DFT results

- [Pd(OH)2(H2O)2] in water, singlet, square-planar structure: ωB97M-V/SMD//B3LYP-D4 with no outer waters IAO partial charge of Pd 0.95 e, mean net charge per inner-sphere water molecule in the intrinsic atomic orbital basis 0.15 e, IAO charge per coordinated OH group (avg.) -0.62 e, net atomic charge of the most positive H from IAO population analysis 0.441 e